First-principles data

DFT-HSE06 predicts that MgKSbTe₃ (P2₁/m) has a theoretical band gap of 1.48 eV.